According to r²SCAN, Ta on the Ti site (Ta_Ti) (next to 4 Ru and 4 Ti) in RuTi3 (Fm-3m, cubic) (1 in every 24 substituted) has a lattice parameter a of 6.322 Å, an average nearest-neighbor distance at the 8-coordinate dopant site of 2.739 Å and an atomic volume change ΔΩ/Ω_0 of 0.391 %.
According to DFT-LDA, a neutral P vacancy in BPSe4 (I-4) (30-atom cell, from the pure elements) (remark: doubtful: it includes the strain energy of another functional's geometry) has a defect formation enthalpy ΔH_f of 2.62 eV.
At the r²SCAN level, Au substituting for Ni (6-fold site) in LaNiIn (P31m) (1 in 9) shows a lattice parameter a of 7.632 Å, a lattice parameter c of 4.057 Å, an average nearest-neighbor distance at the 6-coordinate dopant site of 2.852 Å and an atomic volume change ΔΩ/Ω_0 of 1.733 %.
According to GGA-PBEsol, GaIr2LaGe (P4/nmm, tetragonal) has a mean density of states in a window of roughly ±0.2 eV centred on E_F of 0.616 states/eV per atom, a Voigt–Reuss–Hill shear modulus of 44.90 GPa, a Young's modulus E in the Hill approximation of 123.1 GPa, an elastic modulus C11 of 201.8 GPa, an elastic modulus C12 of 145.8 GPa and an elastic modulus C13 of 127.9 GPa.
According to GGA-PBEsol, the (001) surface of WV2O6 (P42/mnm) (12.9 Å film) has an average nearest-neighbor distance ⟨d_NN⟩ of 1.883 Å, a film thickness t from the outermost nuclear positions of 11.31 Å and a closest atom–atom distance of 1.815 Å.
According to r²SCAN, the (110) surface of WCu4Al3 (P4/mmm) (5.8 Å film) has a work function Φ of 4.51 eV.
According to r²SCAN, the (100) surface of FePd2Ni5 (I4/mmm) (7.3 Å film) has a mean density of states in a window of roughly ±0.2 eV centred on E_F of 0.837 states/eV per atom, a spin polarization P close to the Fermi level of -64.63 % and a largest local magnetic moment (spin contribution) of 3.284 Bohr magnetons.
According to GGA-PBEsol, the (100) surface of K2NaCdF6 (I4/m) (12.0 Å film) has a theoretical energy band gap of 0.00 eV.